Computed values

Formula	Symmetry	Case	Theory	Remark	Result
Pd3AuZn4	P4/mmm	-	DFT-r2SCAN	-	phonon contribution to the basal-plane electrical resistivity at 300 K 9.471 μΩ cm; phonon-limited resistivity along the c axis at 300 K 6.723 μΩ cm; electron-phonon interaction constant lambda 0.359; electron mean free path (EMFP) at 300 K 16.59 nm
PbIn2S2Te2	R3m	-	HISS	-	calculated E_gap 0.00 eV
CsLiTe	P-6m2	-	MGGAC	-	electron band mass 0.39 mₑ
Pb2CdS3	Cmcm	-	TPSSh	-	calculated E_gap 1.12 eV
zinc-blende GaN	F-43m	+0.75% uniaxial strain along [111]	DFT-r2SCAN	-	ΔE vs. the undeformed cell 0.723 meV/atom; σ_uniaxial (tensile > 0) 2.860 GPa
CsVAs2	Fd-3m	-	r2SCAN+D3(BJ)-ATM+SOC	-	formation energy -0.38 eV/atom
D019 MoIr3	-	-	OFR2	doubtful	mean density of states in a window of roughly ±0.2 eV centred on EF 0.686 states/eV per atom
MnAlSi	P4/nmm	-	DFT-PBEsol	-	net magnetic moment μ 0.52 μ_B/atom